At the r2SCAN meta-GGA level, an Al atom (bonded to 4 O at 1.77 to 1.82 Å; 2.1 Å from the defect's centre; 2.5 Å into the amorphous Al2O3 from the electrode's outer plane) at an O vacancy (3.9 Å into the amorphous Al2O3 from the electrode's outer plane) in a stack of amorphous Al2O3 capacitor with Mo(110) electrodes and 6.2 excess O atoms per nm² (remark: one small model of the interface; the stack has a lower, rebuilt form; includes a wider rearrangement of the stack) shows a q_Bader(Al) in the ground state of 2.54 e and a number of extra electrons on the core-ionised atom in bands within approximately 1 eV of the Fermi level of 0.08.